Within r²SCAN+rVV10, substitutional I on the Br site (site 1 of 2) in KSr2InBr6 (space group R3) (1 out of 18) is found to have an energy of substitution of 0.56 eV.

Within r²SCAN, Sr2PdZn (space group R3m) is found to have an a of 4.427 Å, a unit-cell parameter c of 23.66 Å, a density of 4.307 g/cm³, a mean distance to the closest neighbouring atom of 2.907 Å and a shortest interatomic contact of 2.556 Å.

A neutral Mg vacancy in MgPb2SnTe4 (space group P2/m) (32-atom cell, from the pure elements) was studied in PET-OMAD-S (machine-learned potential), where its defect formation energy equals 1.91 eV.

Within GGA-PBEsol, substitutional In on the Ga site (12-fold site) in Y7Ga3N2 (space group P2/m) (1 out of 6) is found to have a density of states N(E) averaged over approximately E_F ± 0.4 eV of 0.473 states/eV per atom.

A two-dimensional crystal of YPSe4 (space group P-1) (thickness 1 layer) was studied in r²SCAN+D3(BJ)-ATM, where its effective mass of electrons equals 0.87 mₑ.

Sn14SiC (space group I-42m) was studied in r²SCAN, where its formation energy equals 0.24 eV atom⁻¹.

Within r²SCAN, a neutral O vacancy (site 8 of 9) in TiNbO4 (space group Cm) (36-atom host supercell, chemical potentials taken from the elemental phases) is found to have a defect formation energy of 5.96 eV.

A (1 0 0)-oriented surface of AgBO2 (space group C2/c) (film thickness 8.7 Å) was studied in HSE, where its ionization potential equals 7.16 eV.

BaSrTa2N2O4 (space group Cm) was studied in MACE-MPA-0 (machine-learned potential) (remark: doubtful: the cell and its end members may not have kept one structure), where its alloy formation enthalpy from the Ima2 parent compounds SrTaNO2 and BaTaNO2 equals 10.09 meV atom⁻¹.

A (1 0 1)-oriented surface of MgSc2Pd3 (space group P4/mmm) (film thickness 9.3 Å) was studied in BLYP, where its work function Φ equals 3.19 eV.

Substitutional Fe on the Co site in NbVCo2 (space group P4/mmm) (1 out of 16) was studied in GGA-PBEsol (remark: doubtful), where its density of states N(E) averaged over approximately E_F ± 0.4 eV equals 1.138 states/eV per atom.

CaPdMnGe2 (space group I-4m2) was studied in HSE, where its net magnetization equals 0.79 μB/atom.

Within r²SCAN, neutral Mo on the Ag site in Mo5RuAgAl (space group Pmm2) (32-atom supercell) (remark: doubtful: the average over energy may be far from the value at the Fermi level itself, and can even change the other way) is found to have a density of states N(E) averaged over approximately E_F ± 0.4 eV of 0.621 states/eV per atom.

Within r²SCAN, RuPt8 (space group I4/mmm) is found to have an average volume per atom of 15.1 A^3/atom.

Within HSE06+D3(BJ), a sheet of SnPtS3Se (space group Cm) (2 layers) is found to have a calculated E_gap of 2.11 eV.

Sc2O2ClBr (space group Pmm2) was studied in rVV10, where its polycrystalline shear modulus in the Voigt-Reuss-Hill approximation equals 25.40 GPa, its Hill-averaged Young's modulus equals 63.01 GPa and its Hill-averaged Poisson ratio equals 0.240.